crystal & space group & system & theory & remark & result & experimental value \\
\hline
LuYIn4Ga2 & Pmm2, orthorhombic & (001)-plane biaxial strain: +3% & PBEsol & - & density of states within about 0.2 eV of the Fermi energy 0.422 states/eV per atom; total energy per atom referenced to zero strain 13.16 meV/atom; average of the two in-plane principal stresses (tension taken as positive) 3.280 GPa & - \\
ZnTe & P63/mmc, hexagonal & - & PBEsol & - & density of states within about 0.2 eV of the Fermi energy 0.292 states/eV per atom; average Fermi velocity 5.077 10⁵ m/s & - \\
BaCaZr2O6 & Cmmm, orthorhombic & - & PBE & - & energy relative to the Imm2 phase 32.68 meV/atom & - \\
ordered Ge0.75Si0.25O2 & P2/m, monoclinic & (010)-plane biaxial strain: +2.4% & GW (G0W0@PBE) & - & calculated band gap 4.0 eV & - \\
alpha-cristobalite SiO2 & P41212, tetragonal & - & PBE+D3 & - & formation energy from the elements -2.8 eV per atom & formation enthalpy -909 kJ/mol (α-cristobalite, 298 K) \\
tridymite-type AlPO4 & P63mc, hexagonal & (0001)-plane biaxial strain: -2.4% & PBE & - & lattice parameter a 5.208 Å; c-axis length 8.885 Å; crystal density 1.941 g/cc; average nearest-neighbor distance 1.552 Å; d_min(Al–first shell) 1.715 Å; maximum first-shell Al–neighbour separation r_max 1.731 Å & unstrained AlPO4 (phase not stated): density 2.59 g/cm³ (298 K, hexagonal) \\
Zr3Mo3GaSn & R3, rhombohedral & ε_[1-100] = +1.5%, uniaxial & PBEsol & - & c-axis length 8.980 Å; crystal density 8.637 g/cc; average nearest-neighbor distance 2.642 Å; d_min(Sn–first shell) 2.862 Å; maximum first-shell Sn–neighbour separation r_max 3.015 Å; average transverse strain -0.520 % & - \\
CaTiO3 & R-3, rhombohedral & - & WC & - & calculated band gap 3.7 eV & CaTiO3 (orthorhombic, Pnma): band gap 3.6 eV \\
GaScBN3 & Amm2, orthorhombic & - & HSE06 & - & calculated band gap 1.8 eV & - \\
CaCl2 & P42/mnm & at 1.5 GPa & WC & - & directionally averaged hole effective mass (harmonic mean) 2.009 m_e & - \\
CuGaSTe & I212121, orthorhombic & - & PBE+D3(BJ) & - & calculated band gap 0.2 eV & - \\
Pb2AlNbO6 & P4/mmm, tetragonal & +2% (001) biaxial strain, out-of-plane dimension fixed & HSE06@PBE & - & calculated smallest direct gap 2.499 eV & - \\
Ge2C3 & R-3m, rhombohedral & cell parameters taken from Si2C3 & rev-vdW-DF2 & - & density of states within about 0.2 eV of the Fermi energy 0.152 states/eV per atom & - \\
PtCuAl2 & P-3m1 & - & PBEsol & - & V/N 16 Å³/atom & - \\
LiRhZn2 & Fm-3m, cubic & - & PBEsol & - & bulk modulus K 119 GPa & - \\
Mn3Fe3Ga2 & C2/m & +2.4% biaxial strain in the (010) plane & PET-OMat-S (machine-learned potential) & - & total energy per atom referenced to zero strain 5.103 meV/atom; average of the two in-plane principal stresses (tension taken as positive) 2.695 GPa & - \\
SnSSe & P3m1, trigonal & (0001)-plane biaxial strain: +1.2% & LDA & - & calculated smallest direct gap 0.564 eV & - \\
Ag2CuSn & Pmm2, orthorhombic & - & revPBE & - & density of states within about 0.2 eV of the Fermi energy 0.276 states/eV per atom & - \\
wurtzite MgTe & P63mc & -1.5% biaxial strain in the (10-10) plane & PBEsol & - & calculated band gap 2.3 eV & unstrained MgTe (β, wurtzite, P63mc): band gap 3.49 eV (direct) \\
CuCd4As3 & P-6m2 & - & PBEsol & - & V/N 21 Å³/atom & - \\
K6TaNbSe16 & C2, monoclinic & (001)-plane biaxial strain: -1% & PBE & - & total energy per atom referenced to zero strain 0.481 meV/atom; average of the two in-plane principal stresses (tension taken as positive) -0.224 GPa & - \\
GeCO4 & C2 & - & LDA & - & V/N 13 Å³/atom & - \\
Pb2TiSnO6 & Pmm2, orthorhombic & - & MACE-MPA-0 (machine-learned potential) & without LO-TO splitting & top zone-centre optical mode 681 cm⁻¹ & - \\
tetragonal CuMnAs & P4/nmm & +3% biaxial strain in the (001) plane, other dimensions held & MACE-MPA-0 (machine-learned potential) & - & total energy per atom referenced to zero strain 9.671 meV/atom; average of the two in-plane principal stresses (tension taken as positive) 3.375 GPa & - \\